Computed values

Calculations on Sr4MgS5 (space group I4/mmm) with rSCAN yield an electron effective mass of 0.45 m_e.
With HISS, we obtain for LaZnAl2Ge (space group Fmm2) a mean density of states in a window of roughly ±0.4 eV centred on E_F of 0.386 states/eV per atom.
Calculations on SnPb2S2I2 (space group C2/m) with rev-vdW-DF2 yield a cell volume per atom of 33.4 A^3/atom.
With GGA-PBEsol, we obtain for MgHg4Se4Te (space group I-4m2) (+2.4% biaxial strain in the (001) plane) (remark: without LO-TO splitting) an ω_max(Γ) of 269 cm⁻¹.
With r²SCAN, we obtain for K2NaZnF6 (space group Fm-3m) a heat of formation of -2.63 eV per atom.
With HSE, we obtain for BaLiIn3 (space group I-4m2) (on the lattice of BaZnIn3) a theoretical bandgap of 0.00 eV.
With MACE-MPA-0 (machine-learned potential), we obtain for Hf2S (space group P6_3/mmc) (-1.2% biaxial strain in the (10-10) plane) a strain energy of 4.470 meV/atom and a mean in-plane stress σ_∥ (positive = tensile) of -3.062 GPa.
Calculations on MgZrRuRh (space group F-43m) with PET-OMat-S (machine-learned potential) yield an isotropic shear modulus μ (Hill approximation) of 63.06 GPa, an E_VRH of 165.5 GPa, an elastic constant C11 of 226.3 GPa, an elastic constant C12 of 107.0 GPa, an elastic constant C44 of 65.42 GPa and a Poisson's ratio from the Hill-averaged bulk and shear moduli of 0.312.
With r²SCAN, we obtain for alpha-quartz GeO2 (space group P3_121) a unit-cell parameter a of 4.988 Å, a unit-cell parameter c of 5.675 Å, a crystal density of 4.262 g/cc, an average nearest-neighbor distance of 1.742 Å, a shortest O–neighbor distance in the first coordination shell of 1.742 Å and a maximum first-shell O–neighbour separation r_max of 1.749 Å. As measured, it has a = 4.99, c = 5.65 Å (α, quartz type (C8)) and a density of 4.228 g/cm³ (hexagonal, α-quartz type).
With r²SCAN, we obtain for KAlSbH (space group R3m) a cell volume per atom of 26.1 A^3/atom.
With r²SCAN, we obtain for Ca2SnF8 (space group C2/m) a cell volume per atom of 13.8 A^3/atom.
Calculations on TaNbV2C2 (space group P3m1) with DFT-LDA yield a mean density of states in a window of roughly ±0.2 eV centred on E_F of 0.495 states/eV per atom.
Calculations on SrCa4O5 (space group C2/m) (-1.6% biaxial strain in the (001) plane) with GGA-PBEsol yield a theoretical smallest direct gap of 3.637 eV.
Calculations on CdZn7Se2Te6 (space group Pmm2) (+1.6% biaxial strain in the (010) plane, other dimensions held) with MACE-MPA-0 (machine-learned potential) yield a strain energy of 4.809 meV/atom and a mean in-plane stress σ_∥ (positive = tensile) of 1.597 GPa.
With PET-OMat-S (machine-learned potential), we obtain for TiIrAgAl6 (space group P4mm) an isotropic shear modulus μ (Hill approximation) of 31.71 GPa, an E_VRH of 85.28 GPa, an elastic constant C11 of 173.7 GPa, an elastic constant C12 of 15.88 GPa, an elastic constant C13 of 78.38 GPa and an elastic constant C33 of 134.1 GPa.
Calculations on Pt2Cu5Ni (space group I4/mmm) with HSEsol (remark: doubtful: the average over energy may be far from the value at the Fermi level itself, and can even change the other way) yield a mean density of states in a window of roughly ±0.2 eV centred on E_F of 0.348 states/eV per atom.